1. KAlF$_4$ [P4/mmm]: r²SCAN shifted to the HSE06 gap onset of direct absorption at 1 per μm 9.76 eV, calculated onset above band gap 0.48 eV, onset of direct absorption at 10 per μm 10.56 eV, direct absorption at 589 nm 0.00 per μm, efficiency of an ideal solar cell 0.5 μm thick by direct absorption 0.0 %
2. FeSnSbO$_6$ [P4$_2$nm]: r²SCAN+U distance to the next valence band of its spin 0.21 eV
3. FeCoPd6 [P4/mmm]: r²SCAN site moments (Fe) 3.57 μB, site moments (Co) 2.37 μB
4. Mg$_3$Ga$_4$ [Immm]: r²SCAN formation energy -0.1 eV/atom
5. CsPa$_2$Cl$_8$ [P$\bar{1}$]: r²SCAN+rVV10 nearest neighbours (Pa–Cl) 2.61 Å, nearest neighbours (Cs–Cl) 3.46 Å
6. CaAg7Al5 [Imm2]: r²SCAN formation energy -0.2 eV/atom
7. V$_2$CrRu [P4/mmm]: r²SCAN mean Bader charge (V) 0.79 e, mean Bader charge (Cr) -0.33 e, mean Bader charge (Ru) -1.24 e
8. Sc2RuIn2 [I4/mmm]: r²SCAN colour CIELAB (L*) 85, colour CIELAB (a*) -1, colour CIELAB (b*) 4, colour CIELAB (C*) 5
9. Tm$_2$Ni$_3$B$_6$ [Cmmm]: r²SCAN width of hyperbolic range 0.00 eV, mean interband ε2 from 800 to 2500 nm 36
10. Zr$_2$Rh$_2$Al [Immm]: r²SCAN resistivity times mean free path along worst axis 20.0 ×10⁻¹⁶ Ω m²
11. CsCePdS$_3$ [P2$_1$/m]: r²SCAN+rVV10 absorption of a small sphere in water (400 to 700 nm) 11 μm²/μm³, absorption of a small sphere in water (700 to 1350 nm) 5.2 μm²/μm³
12. Ga2SiF6 [Pnnm]: r²SCAN energy above hull 104 meV/atom, cohesive energy 4.37 eV/atom, density 3.05 g/cm³
13. ZrCrMn [Imma]: r²SCAN mean interband ε2 from 800 to 2500 nm 40
14. ThSc3Ru4 [R-3m]: r²SCAN interband ε2 (0.5 eV) 32, interband ε2 (0.75 eV) 43, interband ε2 (1 eV) 54, interband ε2 (1.25 eV) 51, interband ε2 (1.5 eV) 28, interband ε2 (2 eV) 18
15. Rb4SrCl6 [R-3c]: r²SCAN+rVV10 hole mass (in the ab plane) 17 m_e, hole mass (along c) 26 m_e
16. La2ZrIrP2O2 [P-4m2]: r²SCAN interband ε2 (0.5 eV) 2.3, interband ε2 (0.75 eV) 3.6, interband ε2 (1 eV) 16, interband ε2 (1.25 eV) 7.5, interband ε2 (1.5 eV) 2.8, interband ε2 (2 eV) 4.2